First-principles data

compound  symmetry  method  largest local moment [μ_B]  saturation magnetization [T]  spin polarization ratio at the Fermi energy (absolute value) [%]  energy of the lowest non-ferromagnetic order relative to the ferromagnetic state [meV per magnetic atom]
CrMnAsF  P42/nmc  r²SCAN+rVV10  3.96  0.00  0.00  -221